Simulation summary

crystal & space group & method & volume [Å³/atom] \\
\hline
MnPd₅Sb & P4/mmm & r²SCAN & 17 \\